crystal, space group, case, theory, remark, result
Ir2Pt intermetallic, -, "(010) thin film, thickness ~12 Å, Rh replacing the outermost Ir atoms", HSEsol, -, calculated band gap 0.00 eV
Lu3NiGa2InGe2, "Amm2, no. 38", -, GGA-PBEsol, -, formation energy -0.59 eV per atom
RhCoZnAl, F-43m, "(110) surface, 8.2 Å film", HSE12s, doubtful, spin polarisation near the Fermi level 1.52 %
RhAgTe4, P2/m, "(100) surface, 10.2 Å film", GGA-PBEsol, -, work function 5.03 eV
MgRhCuSn intermetallic, "F-43m, no. 216", "(110) face, 6.7 Å thin film", vdW-DF-cx, doubtful, density of states within about 0.2 eV of the Fermi level 0.496 states/eV per atom
tantalum molybdenum sulfide (TaMoS4), "Pmma, no. 51", "freestanding sheet, 2 ML", HISS+SOC, -, density of states within about 0.2 eV of the Fermi level 0.256 states/eV per atom
zirconium sulfide (ZrS2), "R-3m, no. 166", "freestanding sheet, 3 ML", r2SCAN+D3(BJ), -, electron effective mass 0.50 electron masses
MoSi3C4, "Fmm2, no. 42", -, r²SCAN, doubtful: a label or description may not fit the structure that was computed, lattice constant a 6.351 Å; lattice constant b 6.352 Å
ordered Sn0.5Ge0.5S0.125Se0.875, "Pm, no. 6", -, rev-vdW-DF2, -, calculated widest gap near the Fermi level 0.610 eV; calculated gap between filled and empty levels 0.610 eV
SnGe2Te6, "C2/c, no. 15", -, GGA-PBEsol, -, formation energy -0.01 eV per atom
titanium bismuth selenide (TiBiSe2), "P-6m2, no. 187", -, r²SCAN, -, lattice constant a 3.554 Å; lattice constant c 9.007 Å; density 6.991 g/cm³; mean distance to the nearest neighbour 2.669 Å; shortest distance between two atoms 2.578 Å
MgSc2Pt2 intermetallic, "P4/mbm, no. 127", "(100) face, 3.7 Å thin film", TM, -, work function 3.50 eV
calcium thallium bromide (CaTl2Br4), "C2/m, no. 12", "(100) face, 18.3 Å thin film", r²SCAN, -, calculated smallest direct gap 3.885 eV
sodium lithium iridium chloride (Na2LiIrCl6), "R3, no. 146", "substitutional Hg on the Na site (Hg_Na) (site 1 of 2), on 1 of 8 sublattice sites", GGA-PBEsol, -, net spin moment of the cell 1 μB; largest spin moment on one atom 0.316 μB
K2NbCl2Br4, "C2/m, no. 12", -, SCAN+rVV10, -, density of states within about 0.2 eV of the Fermi level 1.030 states/eV per atom
rutile VO2(110) slab, -, 12.8 Å thin film, HSE, doubtful: it includes the strain energy of another functional's geometry, surface energy -0.11 J/m²